Simulation summary

* Y₂BeAs₂Te (space group No. 187): PBEsol (remark: doubtful: the cell is unstable against strain in DFT) elastic stiffness constant C11 70.18 GPa, elastic stiffness constant C12 36.06 GPa, elastic stiffness constant C13 41.83 GPa, elastic stiffness constant C33 110.9 GPa, elastic stiffness constant C44 -12.03 GPa
* AlIn₂As₃ (space group No. 6): WC (remark: doubtful: it includes the strain energy of another functional's geometry) E_form -0.27 eV/atom